Calculated properties

Calculations on SiH₄ on the Ir(211) surface at a hexafluoroacetylacetonate precoverage of 1.6 nm⁻² (1.82 nm² cell, hfac: hexafluoroacetylacetonate) with RPBE//rev-vdW-DF2 (remark: the same calculation in rev-vdW-DF2 missed its lab check on clean surfaces; it may split as it lands) yield an adsorption energy (negative if bound) of 0.13 eV.

Calculations on Mn_Al at the Σ11 (113)[1-10] symmetric tilt boundary in L1_2-ordered Al₃Sc (substituting on the most open Al site, one solute atom per 1.11 nm²) with r2SCAN (remark: not checked against measurements) yield a segregation energy from a substitutional site in bulk Al3Sc (negative if bound) of -0.08 eV.

With r2SCAN, we obtain for N-doped Si (Fd-3m, 2.3×10²⁰ cm⁻³, 0.463 at.% substitutional N) (periodic array of neutral dopants, at the undoped r2SCAN lattice, site symmetry 3m) (remark: another form is close in energy, and other methods may prefer it) a mean linear lattice strain if the cell were freed of -0.141 % and a linear lattice strain per dopant density of -6.13 Å³.

Calculations on an O atom (bonded to 3 Al of the surface) of reacted NO (split into N (on Al) and O (on Al)) on clean (111) surface of aluminum (coverage 0.91 per nm²) with PBEsol ΔSCF on r2SCAN+rVV10 geometries (remark: not checked against measurements; other products may be lower) yield a core-level O 1s binding-energy shift (relative to O bonded to 2 H in gaseous H2O, after adding the adsorbate-free surface's work function) of -4.71 eV.

Calculations on an N atom (bonded to H and 2 C, and to Si of the surface) of intact adsorbed HNEtMe on CoSi₂(111) (bare, Si-Co-Si termination) (coverage 0.91 per nm²) with RPBE ΔSCF on r2SCAN+rVV10 geometries (remark: not checked against measurements) yield a core-level N 1s binding-energy shift (relative to N bonded to H and 2 C in gaseous HNEtMe, after adding the adsorbate-free surface's work function) of 1.08 eV.

Calculations on a Zn atom (bonded to 4 O; 3.41 Å from the defect) at interstitial H (charge -1; as H on metal; nearest metals In at 1.8 Å, In at 1.9 Å, Zn at 2.9 Å, Zn at 3.0 Å and Zn at 3.2 Å) in amorphous In-Zn mixed oxide with a molar In-to-Zn ratio of 1:1 with r2SCAN (remark: such values missed their lab check; a learned potential made the glass; usually not the lowest form at this charge) yield a quadrupole coupling C_Q of ⁶⁷Zn of 23.4 MHz and a field-gradient asymmetry η of 0.50.

Calculations on one Ca atom on free-standing monolayer 1H-MoSe2 with O in place of one Se of the upper face (at the transition state for passing through) with r2SCAN+rVV10 yield a deformation energy of the sheet of 6.33 eV.

With r2SCAN+rVV10 on rescaled r2SCAN geometries, we obtain for B trapped at a vacancy of Nb in NbAl₃ (I4/mmm) (B next to 4 Al and 1 Nb, including the vacancy's formation, B taken from B2H6 with release of H2, removed Nb referred to the pure element) (remark: not checked against measurements; a site further from the vacancy may bind it more) a solution energy (without zero-point energy) of 4.76 eV and a solution energy (with zero-point energy from r2SCAN) of 4.41 eV.

With DD-PBE0 on HSE06 geometries, we obtain for Agᵢ in beta-Si₃N₄ (charge -2, spin 1/2, about Cs symmetry, nucleus: Ag with 6 N at 2.55 to 2.89 Å and 5 Si at 2.63 to 2.92 Å, part of the defect, 2.7 Å from the atom with the most spin) (remark: transition-metal guests' couplings missed their lab check; this charge is never the stable one) an axial ¹⁰⁷Ag hyperfine coupling b (A∥ = a + 2b) of 2.87 MHz.

With optB88-vdW//rev-vdW-DF2, we obtain for the reaction Si2H6* → SiH3SiH2* + H* on Si-terminated tetragonal MoSi2(112) precovered with 6.5 Br per nm² (1.24 nm² cell) (remark: the same calculation in rev-vdW-DF2 missed its lab check on clean surfaces' barriers; the layer has a lower arrangement that the search missed; the surface itself rearranges) an energy of the transition state relative to the gas-phase reactant of 0.53 eV.

With PBE0-D3(BJ) on r2SCAN+rVV10 geometries, we obtain for the reaction In-O + HBr → In-Br + H-O of one molecule with one In-O bond in amorphous-phase InGaZnO₄ (at one 2.08 Å bond picked as typical, with the attacked In bonded to 6 O, and the leaving O to 2 Ga and 2 In at angles of 104°, 122° and 131° to the bond) (remark: a learned potential made the glass; the molecule falls apart with no barrier; the attacked bond doesn't fully break) a theoretical gap of the cell at Γ (in the product) of 3.29 eV.

With B3LYP-D4/C-PCM, we obtain for the first intermediate in the aqueous cleavage of the Si-Si bond of SiH(OSiH3)(SiH3)-SiH3 (a cluster model of silicon's native oxide) by NH2O⁻ (3 further explicit waters, etchant at 1 mol/L, associative path; at this point: adduct) a Si-Si distance (bond to the leaving group) of 2.354 Å.

Calculations on solid Fe(C20H28) (C20H28 has SMILES CC(C)(C)C([c-]1cccc1)C([c-]1cccc1)C(C)(C)C) (molecular crystal, space group Pbca, 8 formula units per primitive cell) with r2SCAN+rVV10//rev-vdW-DF2 (remark: the same calculation in rev-vdW-DF2 missed its lab check on differences between like compounds) yield a static sublimation energy (no vibrations) of 130.0 kJ/mol and a sublimation enthalpy at 298 K (estimated as the static energy minus 2RT) of 125.0 kJ/mol.

Calculations on an N atom (in C8H24N4Ta; bonded to 2 C and Ta, and to Hf of the surface) of the adsorbed product of the step O-H* + Ta(NMe2)5 → O-Ta(NMe2)4* + HNMe2 on hydroxylated m-HfO₂(-111) with 2.3 terminal OH, 2.3 bridging OH and 2.3 H₂O per nm² (coverage 0.76 per nm²) with r2SCAN ΔSCF on r2SCAN+rVV10 geometries (remark: its lab check passed, but had no case like this; the product may have lower forms) yield a core-level N 1s binding energy (from the vacuum level of the adsorbate-free surface, calibrated to one measured line) of 402.42 eV.

Calculations on the reaction AlF3* → AlF2* + F* on Al/Ru-terminated RuAl(110) with harmonic transition-state theory on RPBE//rev-vdW-DF2 yield a log10 of the forward rate constant in s⁻¹ (200 °C) of 6.3, a log10 of the forward rate constant in s⁻¹ (300 °C) of 7.5, a log10 of the forward rate constant in s⁻¹ (400 °C) of 8.4, a log10 of the backward rate constant in s⁻¹ (300 °C, per site at unit coverages) of 11.3 and a log10 of the reaction probability per collision from the gas (300 °C) of -0.9.

Calculations on Zr_Al–Hᵢ in AlN (charge +1, spin 1/2, about Cs symmetry, nucleus: N with 3 Al at 1.90 to 1.92 Å and 1 Zr at 2.09 Å, 2.19 Å from the atom with the most spin) with r2SCAN on HSE06 geometries (remark: this charge is never the stable one) yield a quadrupole coupling eQVzz/h of ¹⁴N of -0.76 MHz and a net spin on the atom (in its Voronoi cell) of 0.050 electrons.